Simulation summary

Crystal, Space group, Case, Functional, Transition level above valence band (+2/+1) [eV], Transition level below conduction band (+2/+1) [eV], Transition level above valence band (+1/-1) [eV], Transition level below conduction band (+1/-1) [eV]
triclinic HInO4Se, "P-1, #2", "magnesium atom occupying an indium lattice site (Mg_In), site 2i at 0.31 0.69 0.49", HSE, 0.29, 4.88, 1.04, 4.12